BaSb2P [C2/m, #12], point defect Sb_P⁰, 32-atom cell, from the pure elements by HSE06 hybrid DFT (remark: doubtful: it includes the strain energy of another functional's geometry) => E_f 0.1 eV